When AlH(CH3) on Al/Ir-terminated IrAl(110) with 7.8 preadsorbed Cl atoms/nm² (1.02 nm² surface supercell) is calculated with rev-vdW-DF2 (remark: the layer rearranges into a higher form than its reference, and a lower one may exist), the shortest bond from adsorbate Al to surface Ir is 2.59 Å, the shortest bond from adsorbate H to surface Ir is 1.64 Å, the Al-C bond length within the adsorbate is 1.95 Å, the C-H bond length within the adsorbate is 1.10 Å and the Al-H bond length within the adsorbate is 1.91 Å.